Simulation summary

* MgPt3 in Pm-3m, (111) surface, 6.8 Å film: r²SCAN+SOC D(E) averaged from about 0.2 eV below to about 0.2 eV above EF 0.935 states/eV per atom
* Ta₃NbW₄ in Pmmm, Ta-site Sc (site 1 of 2), doped with 8.33% scandium: r²SCAN cell length a 3.228 Å, lattice parameter b 4.573 Å, length of lattice vector c 9.142 Å, average distance from the impurity site to the 8 nearest atoms 2.838 Å, lattice volume change on a per-atom basis 0.431 %
* fct CoPt: PBEsol+DMFT highest long-lived on-site d-electron moment in the paramagnetic (PM) phase 1.409 Bohr magnetons, highest instantaneous on-site magnetic moment of the d electrons 1.851 Bohr magnetons, quasi-particle mass in units of the bare band mass 3.285
* Sc₂Cr₂CSi₂ in C2/m, (100) slab, slab thickness = 4.2 Å: r²SCAN+SOC D(E) averaged from about 0.2 eV below to about 0.2 eV above EF 0.625 states/eV per atom, largest on-site spin moment 3.148 Bohr magnetons, maximum on-site orbital magnetic moment (absolute value) 0.017 Bohr magnetons
* ZrMoSi in Pnma, Mo-site W, doped with 25% tungsten: PBEsol D(E) averaged from about 0.4 eV below to about 0.4 eV above EF 0.458 states/eV per atom
* ScPt3Al2 in P63/mmc: LDA D(E) averaged from about 0.4 eV below to about 0.4 eV above EF 0.308 states/eV per atom
* HfW₃N₂ in P4mm, W-site Bi (site 3 of 3), doped with 8.33% bismuth: r²SCAN cell length a 3.165 Å, length of lattice vector c 7.842 Å, lattice volume change on a per-atom basis 4.141 %
* alpha-TeO2 in P41212, (101) surface, 12.2 Å film: HISS IP 7.27 eV
* Ti₄CuTe₈ in F4̄3m: r²SCAN D(E) averaged from about 0.4 eV below to about 0.4 eV above EF 0.667 states/eV per atom
* V₄InAlC₂ in P6̄m2, (112̄0) slab, slab thickness = 4.4 Å: PBEsol surface energy σ 2.65 J m-2
* ScGaAl in Pnma, (001) slab, slab thickness = 7.9 Å: HSE06 (remark: doubtful: it includes the strain energy of another functional's geometry) surface energy σ 1.38 J m-2
* Sc₅AsSe₄ in Immm: r²SCAN+D3(BJ)-ATM+SOC D(E) averaged from about 0.4 eV below to about 0.4 eV above EF 0.552 states/eV per atom
* NbWMo₁₄ in P4/mmm, neutral H interstitial defect, 32-atom host supercell: MS1 D(E) averaged from about 0.4 eV below to about 0.4 eV above EF 0.562 states/eV per atom
* Ge3Si in Pmm2, (010) surface, 6.5 Å film, hydrogen-capped: HSE06 IP 4.83 eV
* BaPdGe2 in R-3m, (11-20) surface, 6.4 Å film: r²SCAN+SOC calculated band gap Eg 0.00 eV
* MnSi₂, slab model of the (001) surface, roughly 15 Å in thickness, outermost Si sites occupied by Sn: HSEsol magnetic moment per atom 0.54 μB per atom